Sc3NSe3 in P-62m, +3% uniaxial strain along [11-20], other dimensions held | PBEsol | density of states within about 0.2 eV of the Fermi level: 0.053 states/eV per atom | energy relative to the unstrained cell: 6.349 meV/atom | uniaxial stress, positive in tension: 3.573 GPa
Mo1 N2 Zr1 in P-3m1, uniaxially strained by +2% along [0001] | PBE | density of states within about 0.2 eV of the Fermi level: 0.291 states/eV per atom
HfZr2C2N in P3m1 | PBE | density of states within about 0.2 eV of the Fermi level: 0.168 states/eV per atom
Nb2WMoS6Se2, sheet, +1.5% biaxial strain in its plane | GFN1-xTB (tight binding) | density of states within about 0.2 eV of the Fermi level: 0.855 states/eV per atom | energy relative to the unstrained cell: 6.265 meV/atom | mean in-plane stress, positive in tension: 1.178 N/m
C2 Ta1 W1 in P4/mmm, (001) in-plane biaxial strain of -1.2% | PBEsol | density of states within about 0.2 eV of the Fermi level: 0.393 states/eV per atom | mean Fermi velocity: 8.397 10⁵ m/s | mean in-plane stress, positive in tension: -11.62 GPa
Ca2TiNbO6 in P4/mmm | PBEsol | density of states within about 0.2 eV of the Fermi level: 0.204 states/eV per atom
S3 Se1 Sn1 V1 in P3m1 | LDA | density of states within about 0.2 eV of the Fermi level: 0.285 states/eV per atom | spin polarisation near the Fermi level: 82.19 % | largest spin moment on one atom: 1.316 μB
Cd1 Cu1 O4 Sn2 in Pmm2, at a pressure of 6 GPa | LDA | density of states within about 0.2 eV of the Fermi level: 0.437 states/eV per atom
Co2 Ir1 Pt1 in I-4m2, (100) in-plane biaxial strain of +1% | PBEsol | density of states within about 0.2 eV of the Fermi level: 1.520 states/eV per atom | mean Fermi velocity: 2.699 10⁵ m/s | spin polarisation near the Fermi level: -3.65 % | largest spin moment on one atom: 1.427 μB | energy relative to the unstrained cell: 2.778 meV/atom | mean in-plane stress, positive in tension: 3.504 GPa
corundum V2O3 in R-3c | RPBE (remark: doubtful) | density of states within about 0.2 eV of the Fermi level: 0.259 states/eV per atom | spin polarisation near the Fermi level: 34.02 %
N1 Ta2 in I41/amd | LDA (VWN) | density of states within about 0.2 eV of the Fermi level: 0.393 states/eV per atom
B1 Co3 La1 in Pm-3m | PBE | density of states within about 0.2 eV of the Fermi level: 0.697 states/eV per atom | spin polarisation near the Fermi level: -50.70 % | largest spin moment on one atom: 0.222 μB